When an In_Sc center (site 2 of 3) in Sc3Se2 [Pnma, No. 62] (1-in-24 replacement) is calculated with HSE06 hybrid DFT (remark: doubtful: it includes the strain energy of another functional's geometry), the substitutional energy is 1.68 eV.

When a V_Ca× center (5-fold site) in Ca5Ge3 [I4/mcm, No. 140] (32-site supercell) is calculated with HSE12s (remark: doubtful: the average over energy may be far from the value at the Fermi level itself, and can even change the other way), the DOS within ~0.4 eV of EF is 0.431 states/eV per atom.

When Nb2WMo8 [C2/m, No. 12] is calculated with MACE-MPA-0 (machine-learned potential), the GH is 107.4 GPa, the VRH Young's modulus is 287.8 GPa, the Voigt-Reuss-Hill Poisson ratio ν_VRH is 0.340, the aggregate compressional wave velocity VP is 6.458 km s⁻¹, the polycrystalline transverse sound velocity is 3.180 km s⁻¹ and the Debye temperature from elastic constants is 420.4 K.

When a Nb_Ta center in Ta2V3Ni [R-3m, No. 166] (1-in-8 replacement) is calculated with HISS, the DOS within ~0.4 eV of EF is 0.776 states/eV per atom.

When a neutral Sn-on-Se antisite in SnSSe [P63mc] (24-atom cell, from the pure elements) is calculated with HSE06+D3(BJ) (remark: doubtful: it includes the strain energy of another functional's geometry), the defect formation energy is 1.91 eV.

We ran DFT-LDA on YFe2BSi(100) [I4mm, No. 107] (7.4 Å thick layer) and found that its magnetic moment per atom is 0.62 Bohr magnetons per atom.

When Hf2NbVN4 [Cm, No. 8] is calculated with SevenNet-l3i5 (machine-learned potential), the lowest zone-center optical phonon frequency (negative if imaginary) is 103.5 1/cm.

When YMnC2(11-20) [P6_3/mmc, No. 194] (6.7 Å thick layer) is calculated with HSE06 hybrid DFT, the DOS within ~0.2 eV of EF is 0.106 states/eV per atom and the spin polarization P close to the Fermi level is -82.81 %.

We ran r²SCAN+SOC on the (10-10) surface of La2BiS [R-3m] (7.6 Å film) and found that its DOS within ~0.2 eV of EF is 0.745 states/eV per atom.

When Cs2NaYbCl6 [Fm-3m] is calculated with DFT (PBEsol), the DOS within ~0.4 eV of EF is 1.887 states/eV per atom.

When the (10-10) surface of CoAg2Cu3 [P-3m1] (9.2 Å film) is calculated with GAM, the DOS within ~0.2 eV of EF is 0.603 states/eV per atom, the spin polarization P close to the Fermi level is -51.63 % and the maximum local spin moment is 1.858 μB.

When K3Ta2NbO9 [Cmmm, No. 65] is calculated with DD-RSH-CAM, the calculated widest gap in the density of states around EF is 4.200 eV and the calculated energy gap between occupied and unoccupied states is 4.200 eV.